First-principles data

Within r2SCAN, LuScY2O6 in Cm (remark: doubtful: two programs disagree under PBEsol) is found to have a β of the conventional cell of 107.5 °.